Computed values

| formula | symmetry | case | method | remark | lattice contribution to the thermal conductivity at 200 K [W/mK] | lattice contribution to the thermal conductivity at 400 K [W/mK] | lattice contribution to the thermal conductivity at 600 K [W/mK] |
|---|---|---|---|---|---|---|---|
| β-gallium(III) oxide | C2/m | Fe_i, 1 × 10^20 defects per cm^3, each with charge +1 and 3 unpaired electrons, no scattering by free carriers, mean over crystal directions | r2SCAN + T-matrix and Boltzmann transport | this method missed its lab check on dopants that give free carriers; the defect's scattering is probably a little low; leaves out scattering by the defect's spin or reorientation; rough, as an atom is too loosely held to be harmonic | 20.6 | 10.8 | 7.44 |
| 4H-silicon carbide | - | Sc_C, polytype 4H, h site, charge q = +1, relaxed off-site into a configuration resembling Sc_i–V_C, free-carrier scattering omitted, defect density 1e20/cm³, directional average | HSE06 (partly with r2SCAN force constants) + T-matrix and Boltzmann transport | the same calculation in r2SCAN missed its lab check on dopants that give free carriers; the defect's scattering is probably a little low; from a small supercell, whose images affect the defect strongly | 319 | 135 | 92.1 |
| indium(III) arsenide | - | F_i, 1×10²⁰ cm⁻³ of defects in the -1 charge state, neglecting phonon-carrier scattering | r2SCAN + T-matrix and Boltzmann transport | this method missed its lab check on dopants that give free carriers; the defect's scattering is probably a little low; the host's gap nearly or wholly closes in this functional | 24.3 | 12.6 | 8.26 |
| zinc-blende GeSi | F-43m | V on Ge's site, ordered model, charge -1, 2 unpaired electrons, no free-carrier scattering, 1e20 defects/cm³ | PBEsol (partly with r2SCAN force constants) + T-matrix and Boltzmann transport | the same calculation in r2SCAN missed its lab check on dopants that give free carriers; leaves out scattering by the defect's spin or reorientation; from a small supercell, whose images affect the defect strongly; the real, disordered material conducts heat much less well | 63.2 | 36.5 | 26.8 |
| C | Fd-3m | Se on C's site, neutral, 1e20 defects/cm³ | r2SCAN + T-matrix and Boltzmann transport | this method missed its lab check | 546 | 333 | 316 |
| aluminum nitride | - | B_i, defects of charge +3 at 1×10²⁰ cm⁻³, no scattering by free electrons or holes, mean over crystal directions | r2SCAN + T-matrix and Boltzmann transport | this method missed its lab check on dopants that give free carriers; the defect's scattering is probably a little low | 210 | 105 | 74.9 |
| magnesia | - | Fe_i, q = +2, S = 4/2, without phonon–carrier scattering, n_def = 1×10²⁰ cm⁻³ | PBEsol (partly with r2SCAN force constants) + T-matrix and Boltzmann transport | the same calculation in r2SCAN missed its lab check on dopants that give free carriers; the defect's scattering is probably a little low; leaves out scattering by the defect's spin or reorientation | 40.3 | 25.3 | 17.9 |
| rhombohedral indium gallium zinc oxide | R3m | Fe_Ga, ordered model, q = 0, 5 unpaired e⁻, defect density 1e20 cm⁻³, orientational average | r2SCAN + T-matrix and Boltzmann transport | this method missed its lab check; leaves out scattering by the defect's spin or reorientation; the real, disordered material conducts heat much less well | 43.2 | 17.1 | 10.7 |